Computed values

We ran GGA-PBEsol on Mg3Al2O6 [R3m] and found that its volume is 11 Å³/atom.
When trigonal Mg₇HgS₆Se₂ [P3m1] is calculated with HSE06 hybrid DFT, the electron effective mass is 0.31 m_e.
We ran HSE06 hybrid DFT on tetragonal MgCu₂Sr₂O₂Se₂ [I4/mmm] (external pressure of 16 GPa) and found that its electron effective mass is 0.40 m_e.
We ran HSE06 hybrid DFT on Ba2LuRuO6 [Fm-3m] (started as R-3) (remark: not the ground state) and found that its formation energy is -2.6 eV/atom.
When trigonal CdPb₅SeTe₅ [P3m1] is calculated with HSE06 hybrid DFT, the electron effective mass is 0.15 m_e.
We ran TASK on NiAs-type BaO [P6₃/mmc] and found that its electron effective mass is 0.53 m_e. As measured, BaO (phase not stated) has an electron mass of 0.59 m_e (600 K, Hall mobility).
When Ga2SeS [R3m] (-1% biaxial strain in the (0001) plane) is calculated with r2SCAN+D3(BJ), the strain normal to the (0001) plane is 0.734 %.
We ran AM05 on tetragonal ZnCd₂Se₂Te [I-4m2] and found that its electron effective mass is 0.07 m_e.
We ran r2SCAN meta-GGA on trigonal Ti₂VSi₂C₅ [P3m1] (+3% (11-20) biaxial strain, out-of-plane dimension fixed) and found that its magnetic moment is 0.1 μB/atom.
When monoclinic SnY₄SbS₂ [P2/m] is calculated with optPBE-vdW, the density of states within about 0.2 eV of the Fermi level is 0.333 states/eV per atom.
We ran MACE-MPA-0 (machine-learned potential) on Ti3ZrC3 [Cmcm] and found that its bulk modulus is 200 GPa.
When orthorhombic TaTlF₈ [Amm2] is calculated with G0W0+BSE, the binding energy of the lowest direct exciton is 1.163 eV, the reflectance at 589 nm is 7.041 % and the refractive index at 589 nm is 1.722.
When tetragonal SnSr₂GeP₄ [I-4] is calculated with HSE06 hybrid DFT, the calculated smallest direct gap is 1.976 eV and the hole mass (harmonic mean over directions) is 0.353 m_e.
When orthorhombic Ga₂O₃ [Pbcn] is calculated with GGA-PBEsol, the energy relative to the C2/m structure is 58.33 meV/atom.
When Co2ScO6 [P-31m] is calculated with r2SCAN meta-GGA, the volume is 10 Å³/atom.
We ran optB86b-vdW on monoclinic Mn₃CoFe₂ [P2/m] (biaxial ε_∥ = -1%, (010) plane) and found that its density of states within about 0.4 eV of the Fermi level is 1.300 states/eV per atom and its largest spin moment on one atom is 1.104 μB.
We ran r2SCAN+rVV10 on B2 AuTi (external pressure of 2.5 GPa) (remark: doubtful) and found that its magnetic moment is 0.6 μB/atom.
We ran HSE06 hybrid DFT on orthorhombic PbRbIBr₂ [Cmc2₁] and found that its calculated smallest direct gap is 3.593 eV.
When orthorhombic Y₈AsPS₄ [Amm2] is calculated with GGA-PBEsol, the formation energy is -1.7 eV/atom.
We ran r2SCAN meta-GGA on orthorhombic Cu₂AuGeTe₄ [Fmm2] and found that its lattice constant a is 8.582 Å, its lattice constant b is 8.584 Å, its lattice constant c is 11.90 Å, its density is 6.872 g/cm³ and its mean distance to the nearest neighbour is 2.582 Å.
When La4SnPTe2 [P2/m] is calculated with MACE-MPA-0 (machine-learned potential), the lowest optical phonon at the zone centre (negative if imaginary) is 59.57 cm⁻¹.
When Sr4Ni3PdIn4 [Pm] is calculated with GGA-PBEsol, the formation energy is -0.3 eV/atom.
When rhombohedral MgCN₂ [R-3m] (uniaxial strain ε = -1% along [0001]) is calculated with vdW-DF-cx, the calculated smallest direct gap is 4.771 eV.
When tetragonal InRh₂Mn [P4/mmm] is calculated with rMS-RPBEl, the magnetic moment is 1.1 μB/atom.